Calculated properties

compound  case  functional  remark  result
bare AlN(10-10)  Cl atom (bonded to 2 Al of the surface) of reacted Si2Cl6 (split into Cl4Si2 (on Al and N) and 2 × Cl (on Al)), coverage 1.08 per nm²  PBEsol ΔSCF on r2SCAN+rVV10 geometries  its lab check passed, but had no case like this; other products may be lower  core-level Cl 2p3/2 binding energy (from the vacuum level of the adsorbate-free surface, calibrated to one measured line) 204.47 eV
bare Co(0001) surface  Cl atom (bonded to Ta, and to Co of the surface; one of 2 alike) of intact adsorbed TaCl5, coverage 1.19 × 10¹⁴ cm⁻²  PBEsol ΔSCF on r2SCAN+rVV10 geometries  its lab check passed, but had no case like this  core-level Cl 2p3/2 binding energy (from the Fermi level, calibrated to one measured line) 198.84 eV
pristine CoSi2(111) terminated by a complete Si–Co–Si triple layer  Cl atom (bonded to W) of intact adsorbed WOCl4, coverage 0.91 × 10¹⁴ cm⁻²  RPBE ΔSCF on r2SCAN+rVV10 geometries  its lab check passed, but had no case like this; partly dissociated, with a bond stretched by over 18%; at best metastable, as a reacted form is lower; a charge-transfer final state, so the main line may lie higher  core-level Cl 2p3/2 binding energy (from the Fermi level, calibrated to one measured line) 198.13 eV
monoclinic HfO2(-111) hydroxylated to 2.3 bridged and 2.3 terminal OH groups/nm²  Cl atom (bonded to Si; accepting an H bond from O) of intact adsorbed SiMe2Cl2, coverage 0.76 × 10¹⁴ cm⁻²  PBEsol ΔSCF on r2SCAN+rVV10 geometries  its lab check passed, but had no case like this; partly dissociated, with a bond stretched by over 18%; at best metastable, as a reacted form is lower  core-level Cl 2p3/2 binding energy (from the vacuum level of the adsorbate-free surface, calibrated to one measured line) 204.12 eV
hydroxylated wz-ZnO(0001) (5.6 μ-OH nm⁻²)  Cl atom (bonded to Al) of intact adsorbed AlCl3, coverage 0.92 × 10¹⁴ cm⁻²  r2SCAN ΔSCF on r2SCAN+rVV10 geometries  its lab check passed, but had no case like this; the slab has an unscreened polarization field; partly dissociated, with a bond stretched by over 18%; the slab's own field lowers the top's lines by roughly 0.2 eV against the substrate's; at best metastable, as a reacted form is lower; a bond of the surface opens  core-level Cl 2p3/2 binding energy (from the vacuum level of the adsorbate-free surface, calibrated to one measured line) 201.77 eV
hydroxylated α-Al2O3(0001) termination with 15.3 μ-OH/nm²  Cl atom (in Cl3Ta; bonded to Ta) of the adsorbed product of the step O-H* + O-TaCl4* → (O)2TaCl3* + HCl (earlier: TaCl5 binds at O-H and loses Cl as HCl), coverage 0.73 × 10¹⁴ cm⁻²  HSE06 ΔSCF on r2SCAN+rVV10 geometries  its lab check passed, but had no case like this; the product may have lower forms  core-level Cl 2p3/2 binding energy (from the vacuum level of the adsorbate-free surface, calibrated to one measured line) 203.28 eV
Si(100)-(2×1), with one Cl on each dimer atom  surface Cl atom (bonded to Si of the adsorbate; 1.7 Å above the adsorbate-free surface's top heavy atom) beside reacted SiF2 (turned into ClF2Si (with Cl from the slab, on Si)), coverage 0.85 per nm²  PBEsol ΔSCF on r2SCAN+rVV10 geometries  its lab check passed, but had no case like this; other products may be lower  core-level Cl 2p3/2 binding energy (from the vacuum level of the adsorbate-free surface, calibrated to one measured line) 205.25 eV